Simulation summary

compound  case  functional  remark  quadrupole coupling C_Q of ¹¹⁵In [MHz]
In-Ga-Zn oxide (amorphous, 3:1:1 metal atomic ratio)  In atom (bonded to 5 O at 2.06 to 2.24 Å), defect-free, melt-quenched sample 5  LAK on r2SCAN geometries  such values missed their lab check, which had only other elements; a learned potential made the glass  -171
amorphous In2O3  In atom (bonded to 5 O; to 6 O without the defect; 3.22 Å from the defect) at interstitial H (charge -1; as a hydroxyl; nearest metals In at 2.5 Å, In at 2.6 Å, In at 2.7 Å, In at 2.8 Å and In at 2.9 Å)  LAK on r2SCAN geometries  such values missed their lab check, which had only other elements; a learned potential made the glass; it may ionize in a larger cell; metals trap two of the electrons, and in HSE06 such forms are almost never as stable as charge +1; includes a lasting rearrangement of the glass  217
In-Ga-Zn oxide (amorphous, 10:1:1 metal atomic ratio)  In atom (bonded to 5 O; 2.95 Å from the defect) at interstitial H (charge +1; as a hydroxyl; nearest metals Zn at 2.5 Å, In at 2.8 Å, In at 2.9 Å, In at 2.9 Å and In at 3.0 Å)  HSE06 on r2SCAN geometries  such values missed their lab check, which had only other elements; a learned potential made the glass  -221
In-Ga-Zn oxide (amorphous, 3:2:1 metal atomic ratio)  In atom (bonded to 5 O; 3.70 Å from the defect) at an O vacancy (charge 0; the missing O was bonded to 1 In, 1 Ga and 1 Zn; nearest metals Zn at 1.6 Å, Ga at 1.6 Å, In at 2.2 Å, Ga at 3.2 Å and Ga at 3.7 Å)  HSE06 on r2SCAN geometries  such values missed their lab check, which had only other elements; a learned potential made the glass  -120